Al (aluminum) (Fm-3m), (111) cleavage through a layer of substitutional Pb on Al sites, Γ_Pb = 3.63 nm⁻² (1 per 4 primitive 2D cells), cell charge q = 0, cleavage between atomic planes spaced by 2.30 Å, pre-cleavage state with Pb in the host
functional: DFT (r2SCAN)
Bader charge on Pb: -1.24 e
shortest lead-aluminum distance: 2.82 Å
elongation along the sheet normal: 0.31 Å

MoSi2 (molybdenum disilicide) (I4/mmm), C11b structure, (110)[1-11] shear, all other stress components relaxed
functional: DFT (r2SCAN)
effective elastic constant of the slowest sound wave at shear strain γ = 21%: 49.0 GPa

HCl/PtSi(011), Si-terminated, axes b < a < c
functional: optB88-vdW//rev-vdW-DF2
remark: the same calculation in rev-vdW-DF2 missed its lab check on binding energies
Gibbs adsorption energy within the harmonic approximation at 200 °C and 10 Pa: 0.67 eV
Gibbs adsorption energy within the harmonic approximation at 300 °C and 10 Pa: 0.87 eV
Gibbs adsorption energy within the harmonic approximation at 400 °C and 10 Pa: 1.06 eV

gaseous PbF4, name: lead tetrafluoride
functional: CCSD(T)//ωB97X-D3(BJ)
remark: not checked against measurements
IP_vert: 14.97 eV
adiabatic ionisation energy: 13.77 eV
EA_v: 3.17 eV
AEA: 3.85 eV
first VDE of the corresponding monoanion: 4.67 eV

amorphous mixed oxide of indium, gallium and zinc in the atomic proportions 10:1:1, Ga atom (bonded to 4 O; 3.15 Å from the defect) at interstitial H (charge -1; as H on metal; nearest metals In at 1.9 Å, In at 2.3 Å, In at 2.9 Å, Ga at 3.1 Å and Ga at 3.4 Å)
functional: LAK on r2SCAN geometries
remark: such values missed their lab check; a learned potential made the glass; usually not the lowest form at this charge
⁷¹Ga quadrupole coupling constant (C_Q): -15.1 MHz

freestanding ZrO2 membrane with (101) faces and 8 cation layers, derived from the polar oIII polymorph (Pca2_1), polar axis c, with 1 × (3 O replaced by 2 N) on each face per 37 Å² cell, faces named by its polarization as cut
functional: one-shot HSE06 on r2SCAN+rVV10 orbitals and geometries
remark: not checked against measurements
bulk energy difference ΔE, parent phase minus monoclinic (P21/c) phase: 62.4 meV per cation

gaseous SiI(OMe)2, name: iododimethoxosilicon
functional: PBE0-D3(BJ)//ωB97X-D3(BJ)
remark: not checked against measurements
IP_vert: 7.85 eV
adiabatic ionisation energy: 6.63 eV
EA_v: 1.16 eV
AEA: 2.24 eV
first VDE of the corresponding monoanion: 2.98 eV

amorphous InGaZnO4 (cooled at 270 K/ps), In atom (bonded to 6 O; 2.55 Å from the defect) at an O vacancy (charge +2; the missing O was bonded to 3 In and 1 Zn; nearest metals In at 1.8 Å, Zn at 2.2 Å, In at 2.4 Å, In at 2.6 Å and Zn at 3.3 Å)
functional: LAK on r2SCAN geometries
remark: such values missed their lab check, which had only other elements; a learned potential made the glass; includes a lasting rearrangement of the glass
QCC C_Q for In-115: -309 MHz

gaseous CMe, name: methylcarbon
functional: ωB97M-V without VV10//ωB97X-D3(BJ)
remark: not checked against measurements
average static electronic dipole polarizability: 4.12 Å^3

amorphous mixed oxide of indium, gallium and zinc in the atomic proportions 1:3:2, O atom (bonded to 2 Ga and 1 Zn; to 3 Ga and 1 Zn without the defect; 3.50 Å from the defect) at interstitial H (charge -1; as a hydroxyl; nearest metals Ga at 2.4 Å, Zn at 2.7 Å, Ga at 2.9 Å, In at 3.1 Å and In at 3.2 Å)
functional: DFT (r2SCAN)
remark: not checked against measurements; a learned potential made the glass; metals trap two of the electrons, and in HSE06 such forms are almost never as stable as charge +1; includes a lasting rearrangement of the glass; without the cell's charged background, about 0.2 eV higher per unit of positive charge; with the core hole its sign may differ
initial-state O 1s core-level binding energy shift relative to the O average in the defect-free film: -0.24 eV
initial-state O 1s core-level binding energy shift relative to the same atom in the defect-free structure: -0.97 eV

RP Ba2TiO4, (001) film at +2% biaxial strain, space group Cmcm
functional: DFT (PBEsol)
remark: not checked against measurements
lowest zone-center optical phonon frequency of the 28-atom cell without LO-TO splitting: 51 cm⁻¹
highest Γ-point optical phonon frequency (28-atom cell, without LO-TO splitting): 720 cm⁻¹

gaseous Al(NEtMe)3, name: tris(ethylmethylamido)aluminium
functional: ωB97M-V without VV10//ωB97X-D3(BJ)
remark: not checked against measurements
average static electronic dipole polarizability: 24.5 Å^3